DFT results

| Formula | Symmetry | Functional | Remark | Near-Fermi-level density of states (DOS, window half-width ≈ 0.2 eV) [states/eV per atom] |
|---|---|---|---|---|
| Y2InGa2Sb5 | I4mm | GGA-PBEsol | doubtful | 0.496 |